Computed values

W2IrPt (Pmm2, no. 25)
functional: DFT (PBE)
bulk modulus: 319 GPa

TiAsCl (P3m1, no. 156)
functional: PBE+D3(BJ)
elastic constant C13: 10.95 GPa
elastic constant C33: 49.77 GPa
elastic constant C44: 14.04 GPa

ordered Sn0.5Si1.5GeC (Cm, no. 8), -0.5% equibiaxial strain in (001)
functional: DFT (r2SCAN)
lattice constant a: 11.58 Å
lattice constant b: 3.603 Å
lattice constant c: 6.349 Å
density: 4.725 g/cm³
mean distance to the nearest neighbour: 2.055 Å
shortest distance from Si to its first shell of neighbours: 1.889 Å

Cu3Ag3Sn2 (P4mm, no. 99)
functional: DFT (r2SCAN)
formation energy: 0.13 eV per atom